DFT results

Q: What does mBEEF give for Cr substituting for Bi in rhombohedral BiFeO3 (space group R3c) (1 in 8)?
A: The total magnetic moment per cell is 3 μ_B and the highest spin magnetic moment among all atomic sites is 3.975 μ_B.

Q: What does BLYP give for the neutral point defect Hᵢ in Ag₂Cr₃TaS₈ (space group No. 10) (28-atom supercell) (remark: not the ground state)?
A: The total magnetic moment per cell is 19 μ_B and the highest spin magnetic moment among all atomic sites is 2.821 μ_B.

Q: What does DFT-r2SCAN give for the point defect Sb_Ca in CaMnF₆ (space group No. 225) (sublattice concentration 1/4)?
A: The total magnetic moment per cell is 15 μ_B and the highest spin magnetic moment among all atomic sites is 3.713 μ_B.

Q: What does vdW-DF2 give for the neutral point defect Va_Al in TiAl₂Cl₈ (space group No. 15) (44-atom supercell)?
A: The total magnetic moment per cell is 5 μ_B and the highest spin magnetic moment among all atomic sites is 1.673 μ_B.

Q: What does DFT-PBEsol give for the neutral point defect Asᵢ in Ga₃Al₂N₂As₃ (space group No. 8) (40-atom supercell) (remark: doubtful: the moment doesn't fit the electron count, so bands are partly filled on this k-mesh)?
A: The total magnetic moment per cell is 0.852 μ_B and the highest spin magnetic moment among all atomic sites is 0.117 μ_B.

Task: estimate the DFT-r2SCAN result for the point defect Sn_V (site 1 of 2) in V₂NbMoTe₈ (space group No. 25) (sublattice concentration 1/4) (remark: doubtful).
Answer: total magnetic moment per cell 5.17 μ_B

Task: estimate the DFT-r2SCAN result for the point defect Zr_Ta (site 2 of 2) in SrTa₄O₁₁ (space group No. 182) (sublattice concentration 1/8).
Answer: total magnetic moment per cell 1 μ_B and highest spin magnetic moment among all atomic sites 0.412 μ_B

Task: estimate the DFT-PBEsol result for the point defect La_Y in Y₂MnS₄ (space group No. 141) (sublattice concentration 1/8).
Answer: total magnetic moment per cell 20 μ_B and highest spin magnetic moment among all atomic sites 4.199 μ_B

Task: estimate the DFT (LDA) result for the neutral point defect Va_Te (site 1 of 3) in ordered W₀.₇₅Mo₀.₂₅S₁.₂₅Te₀.₇₅ (space group No. 156) (36-atom supercell).
Answer: total magnetic moment per cell 0.002 μ_B and highest spin magnetic moment among all atomic sites 0.001 μ_B

Task: estimate the DFT-PBEsol result for the neutral point defect Oᵢ in TlMnAlF₆ (space group No. 149) (27-atom supercell).
Answer: total magnetic moment per cell 13 μ_B and highest spin magnetic moment among all atomic sites 4.303 μ_B

Q: What does rVV10 give for the point defect S_I (site 2 of 8) in 8H-cadmium(II) iodide (space group No. 156) (sublattice concentration 1/24)?
A: The total magnetic moment per cell is 1 μ_B and the highest spin magnetic moment among all atomic sites is 0.469 μ_B.

Task: estimate the DFT-HSE06 result for the point defect Au_Hg in TlHgAsS₃ (space group No. 64) (sublattice concentration 1/4) (remark: doubtful).
Answer: total magnetic moment per cell 0.500 μ_B and highest spin magnetic moment among all atomic sites 0.155 μ_B